First-principles data

With r2SCAN+U, we obtain for BiCrNbO6 (space group Cmm2) a hole effective mass along the b axis of 0.69 m_e, a hole eff. mass (c direction) of 2.3 m_e and an effective mass of holes in the a direction of 7.6 m_e.
With r²SCAN, we obtain for V2RuIr5 (space group Pbam) a ρλ figure of merit along the worst transport axis of 10.8 ×10⁻¹⁶ Ω m².
With r²SCAN, we obtain for Fe2NiPt3 (space group P4/mmm) a N(E_F) including spin-orbit coupling of 0.93 per eV per atom and a spin-orbit-corrected cohesive energy E_coh of 5.12 eV per atom.
With r²SCAN, we obtain for Ba2MgZn3Si4 (space group P-4m2) a real part of the relative permittivity at 633 nm of 9.4 and an imaginary part of the dielectric function at 633 nm of 17.